According to PET-OMat-S (machine-learned potential), WMo3CrC5 [Amm2] has a B_0 of 348 GPa.
According to r²SCAN, AgHg2GaTe4 [I-4, #82] has a B_0 of 43 GPa.